Computed values

With HISS, we obtain for CuZnScSe3 [Cm] (remark: doubtful) a hole mass (harmonic mean over directions) of 0.860 m_e.
Calculations on Mg3 Nb1 O8 Sb1 [R3m, #160] with DFT (PBEsol) (remark: doubtful) yield a hole mass (harmonic mean over directions) of 1.249 m_e.